First-principles data

When the (110) surface of NbMnRuIr in F-43m (4.4 Å film) is calculated with DFT-PBEsol, the total magnetic moment per atom is 0.9 μB/atom.
We ran HISS on the (11-20) surface of NaNiO6I in P312 (7.4 Å film) and found that its total magnetic moment per atom is 0.1 μB/atom.
When CrPd2Au in P4/mmm is calculated with optB86b-vdW, the total magnetic moment per atom is 0.8 μB/atom.
When a (010) slab of monoclinic C$_2$N$_2$Ti$_5$V$_3$ in Cm (thickness t = 6.8 Å) is calculated with SOGGA, the total magnetic moment per atom is 0.2 μB/atom.
When Ag2MnCr2S6 in C2/m is calculated with PBEsol+SOC, the total magnetic moment per atom is 0.8 μB/atom.
When the (100) surface of UAsS in P4/nmm (9.5 Å film) is calculated with DFT-HSE06, the total magnetic moment per atom is 0.9 μB/atom.
We ran HSE06+D3(BJ) on monoclinic ordered VMoS$_2$Te$_{1.5}$Se$_{0.5}$ in Pm and found that its total magnetic moment per atom is 0.2 μB/atom.
When a (100) slab of tetragonal Pd$_2$SnU$_2$ in P4/mbm (thickness t = 3.7 Å) is calculated with DFT-r2SCAN, the total magnetic moment per atom is 1.1 μB/atom.
We ran DFT-r2SCAN on a (110) slab of tetragonal CrHf$_2$In in P4/mmm (thickness t = 11.5 Å) and found that its total magnetic moment per atom is 0.4 μB/atom.
We ran DFT-HSE06 on Mn2GeBr6 in C2/m and found that its total magnetic moment per atom is 1.1 μB/atom.
When a (010) film of FePd5 (about 11 Å thick, with Ni for the outermost Pd) is calculated with DFT-HSE06 (remark: doubtful: the result may owe much to the strain of another method's geometry), the total magnetic moment per atom is 1.1 μB/atom.
We ran DFT (LDA) on a (0001) slab of rhombohedral trichromium dicarbide in R-3c (thickness t = 4.5 Å) and found that its total magnetic moment per atom is 0.3 μB/atom.
We ran DFT-PBEsol on the (100) surface of CeCuOS in P4/nmm (3.8 Å film) and found that its total magnetic moment per atom is 0.2 μB/atom.
When a (110) slab of tetragonal Cr$_2$Rh$_3$Zn in P4/mmm (thickness t = 8.5 Å) is calculated with DFT-PBEsol, the total magnetic moment per atom is 0.8 μB/atom.
When a (001) slab of BiBrMnSe$_2$ (roughly 13 Å in thickness, outermost Bi sites occupied by In) is calculated with DFT (LDA), the total magnetic moment per atom is 0.8 μB/atom.
When the (11-20) surface of Co2AgCu in R3m (3.9 Å film) is calculated with HSE12s (remark: doubtful: the run may have ended in a false, metastable or unconverged electronic or spin state), the total magnetic moment per atom is 1.1 μB/atom.
We ran WC on orthorhombic Cu$_2$GeNiS$_4$ in Fmm2 (remark: doubtful) and found that its total magnetic moment per atom is 0.0 μB/atom.
When a (100) slab of tetragonal FeGe$_3$La in I4mm (thickness t = 8.6 Å) is calculated with DFT-r2SCAN, the total magnetic moment per atom is 0.3 μB/atom.
When orthorhombic Ag$_2$FeSe$_4$Sn in Pmn2$_1$ is calculated with DFT-r2SCAN (remark: not the ground state), the total magnetic moment per atom is 0.5 μB/atom.
When hexagonal Al$_3$OsU$_2$ in P6$_3$/mmc is calculated with rVV10, the total magnetic moment per atom is 0.8 μB/atom.
When a (0001) slab of Ni$_3$Rh$_2$ (approximately 10 Å thick, {111} in cubic notation, with cobalt replacing the outermost nickel) is calculated with DFT (LDA), the total magnetic moment per atom is 1.1 μB/atom.
We ran DFT-r2SCAN on a 2D slab of monoclinic S$_{10}$Sn$_2$Ti$_2$V in C2/m (number of layers: 1) and found that its total magnetic moment per atom is 0.1 μB/atom.
When rhombohedral Co$_2$LaRu in R3m is calculated with DFT-HSE06, the total magnetic moment per atom is 1.0 μB/atom.
When orthorhombic KO$_6$Ru$_2$Sc in Imm2 is calculated with DFT-HSE06, the total magnetic moment per atom is 0.4 μB/atom.